[DFT (PBEsol)] Hf6CoGa2 (P-62m), at 12 GPa: N(E) within ~0.2 eV of EF = 1.015 states/eV per atom
[r2SCAN meta-GGA] NbTaCaBaO6 (F-43m), in the BaSrTaNbO6 lattice: N(E) within ~0.2 eV of EF = 0.270 states/eV per atom